Simulation summary

- amorphous-phase InGaZnO4, O atom (bonded to 2 In, 1 Ga and 1 Zn; 2.91 Å from the defect) at interstitial H (charge -1; as H on metal; nearest metals Ga at 1.6 Å, Ga at 2.1 Å, Zn at 3.3 Å, In at 3.3 Å and Ga at 3.3 Å): HSE06 on r2SCAN geometries (remark: such values missed their lab check; a learned potential made the glass; usually not the lowest form at this charge) ¹⁷O quadrupolar coupling constant C_Q 1.48 MHz